Computed values

With optB88-vdW//rev-vdW-DF2, we obtain for N2O(ads) → NO(ads) + N(ads) on Ru(0001) with 0.6 nm⁻² of preadsorbed para-cymene (1.59 nm² cell, cymene: p-cymene) (remark: the same calculation in rev-vdW-DF2 missed its lab check on clean surfaces' barriers; any barrier to entering the layer is left out) an energy of the transition state relative to the gas-phase reactant of -1.23 eV.

Calculations on the reaction HCOOH* → HCOO* + H* on Mo(110) precovered with 4.5 N(CH3)2 per nm² (1.12 nm² cell) with r2SCAN+rVV10//rev-vdW-DF2 (remark: the same calculation in rev-vdW-DF2 missed its lab check on clean surfaces' barriers; the barrier may be too high, as the path starts above the reactants' lowest state; the layer rearranges into a higher form than its reference, and a lower one may exist; any barrier to entering the layer is left out) yield an energy of the transition state relative to the gas-phase reactant of -0.68 eV.

Calculations on the reaction SiH3Cl* → SiH2Cl* + H* on Si-terminated MnP-type RhSi(011) (axes b < a < c) precovered with 4.4 PF3 per nm² (slab area 1.58 × 10⁻¹⁴ cm² per cell) with optB88-vdW//rev-vdW-DF2 (remark: the same calculation in rev-vdW-DF2 missed its lab check on clean surfaces' barriers; any barrier to entering the layer is left out) yield an energy of the transition state relative to the gas-phase reactant of -0.14 eV.

With RPBE//rev-vdW-DF2, we obtain for the reaction Al(CH3CH(CH2)CH3)3* → Al(CH3CH(CH2)CH3)2* + CH3CH(CH2)CH3* on Al-terminated RuAl(100) precovered with 3.7 Cl per nm² (1.61 nm² cell) an energy of the transition state relative to the gas-phase reactant of 1.28 eV and an energy of the transition state less that on the clean surface, both relative to the gas of 0.74 eV.

Calculations on bond scission in Al(C2H5)3* to give Al(C2H5)2* and C2H5* on Al-terminated Al3Ti(110) with a pre-existing Br adlayer of 7.1 atoms per nm² (slab area 1.4 × 10⁻¹⁴ cm² per cell) with optB88-vdW//rev-vdW-DF2 (remark: the same calculation in rev-vdW-DF2 missed its lab check on clean surfaces' barriers; the layer has a lower arrangement that the search missed; the surface itself rearranges; the search may have missed a lower arrangement of the layer; may include a further rebuilding of the surface; only an estimate, as no saddle converged) yield an energy of the transition state relative to the gas-phase reactant of 0.55 eV.

Calculations on the dissociation of adsorbed HCOOH to adsorbed HCO and OH on the Rh(111) surface with PF3 preadsorbed at a coverage of 3.0 nm⁻² (slab area 1.01 × 10⁻¹⁴ cm² per cell) with optB88-vdW//rev-vdW-DF2 (remark: the same calculation in rev-vdW-DF2 missed its lab check on clean surfaces' barriers; the barrier may be too high, as the path starts above the reactants' lowest state; any barrier to entering the layer is left out) yield an energy of the transition state relative to the gas-phase reactant of -0.30 eV.

Calculations on the reaction Ir(EtCp)(chd)* → Ir(chd)* + (EtCp)* on Ir(111) precovered with 7.4 O per nm² (1.61 nm² cell, chd: 1,3-cyclohexadiene) with RPBE//rev-vdW-DF2 (remark: any barrier to entering the layer is left out; only an estimate, as no saddle converged) yield an energy of the transition state relative to the gas-phase reactant of 1.91 eV.

With r2SCAN+rVV10//rev-vdW-DF2, we obtain for the elementary reaction SiH3Cl* → SiH2Cl* + H* on the Si-terminated (111) surface of C54-phase TiSi2 at a preadsorbed I coverage of 5.9 nm⁻² (slab area 1.36 × 10⁻¹⁴ cm² per cell) (remark: the same calculation in rev-vdW-DF2 missed its lab check on clean surfaces' barriers; the layer has a lower arrangement that the search missed; the saddle has no imaginary mode on a rigid slab; the surface itself rearranges; the layer rearranges into a higher form than its reference, and a lower one may exist; any barrier to entering the layer is left out) an energy of the transition state relative to the gas-phase reactant of 0.16 eV.

With optB88-vdW//rev-vdW-DF2, we obtain for the reaction NiCp2* → Ni(Cp)* + (Cp)* on Ni/Si-terminated NiSi(111) precovered with 2.6 H per nm² (slab area 1.54 × 10⁻¹⁴ cm² per cell) (remark: the same calculation in rev-vdW-DF2 missed its lab check on clean surfaces' barriers; any barrier to entering the layer is left out; DFT didn't follow the whole path) an energy of the transition state relative to the gas-phase reactant of -0.07 eV.

With RPBE//rev-vdW-DF2, we obtain for the elementary step SiH4* → SiH3* + H* on the Si termination of tetragonal WSi2(112) at 16.9 nm⁻² F precoverage (slab area 1.24 × 10⁻¹⁴ cm² per cell) (remark: the layer has a lower arrangement that the search missed; the surface itself rearranges; the layer rearranges into a higher form than its reference, and a lower one may exist; may include a further rebuilding of the surface) an energy of the transition state relative to the gas-phase reactant of 2.47 eV and an energy of the transition state less that on the clean surface, both relative to the gas of 1.77 eV.

With optB88-vdW//rev-vdW-DF2, we obtain for the elementary step Si3H8* → SiH3SiHSiH3* + H* on the Si termination of tetragonal MoSi2(112) at 5.6 nm⁻² I precoverage (slab area 1.24 × 10⁻¹⁴ cm² per cell) (remark: the same calculation in rev-vdW-DF2 missed its lab check on clean surfaces' barriers; the barrier may be far too high, as the path may not begin at the reactant's lowest pose; the surface itself rearranges; the layer rearranges into a higher form than its reference, and a lower one may exist; the search may have missed a lower arrangement of the layer) an energy of the transition state relative to the gas-phase reactant of 0.76 eV and an energy of the transition state less that on the clean surface, both relative to the gas of 0.94 eV.

Calculations on NbF5* → NbF4* + F* over Si-terminated NbSi2(10-12) in the presence of 3.3 N(CH3)2 per nm² (slab area 1.53 × 10⁻¹⁴ cm² per cell) with rev-vdW-DF2 (remark: this method missed its lab check on clean surfaces' barriers; the surface itself rearranges; the search may have missed a lower arrangement of the layer) yield an energy of the transition state relative to the gas-phase reactant of -0.88 eV and an energy of the transition state less that on the clean surface, both relative to the gas of -0.19 eV.

Calculations on CoCl2(ad) → CoCl(ad) + Cl(ad) on Al/Co-terminated CoAl(110) precovered with 14.3 × 10¹⁴ Al atoms/cm² (slab area 0.91 × 10⁻¹⁴ cm² per cell) with rev-vdW-DF2 (remark: this method missed its lab check on clean surfaces' barriers) yield an energy of the transition state relative to the gas-phase reactant of -4.32 eV.

With rev-vdW-DF2, we obtain for MoO2Br2* → MoO2Br* + Br* over Si-terminated Mo3Si(110) in the presence of 3.7 N(CH3)2 per nm² (slab area 1.35 × 10⁻¹⁴ cm² per cell) (remark: this method missed its lab check on clean surfaces' barriers; the barrier may be too high, as the path starts above the reactants' lowest state; the layer rearranges into a higher form than its reference, and a lower one may exist; the search may have missed a lower arrangement of the layer) an energy of the transition state relative to the gas-phase reactant of -1.78 eV and an energy of the transition state less that on the clean surface, both relative to the gas of 1.10 eV.

Calculations on the reaction AlH3(N(CH3)3)* → AlH3* + N(CH3)3* on Al/Sc-terminated Al3Sc(111) precovered with 2.5 acac per nm² (2.03 nm² cell, acac: acetylacetonate) with RPBE//rev-vdW-DF2 (remark: the barrier may be too high, as the path starts above the reactants' lowest state) yield an energy of the transition state relative to the gas-phase reactant of 1.10 eV.

With RPBE//rev-vdW-DF2, we obtain for scission of surface-bound Co(CO)3(NO) into surface-bound Co(CO)3 and NO on the Co/Si termination of CoSi2(110) (remark: the saddle has no imaginary mode on a rigid slab; it probably has a faster way to split; the top lies below the separated reactants or products) an energy of the transition state relative to the gas-phase reactant of -0.95 eV.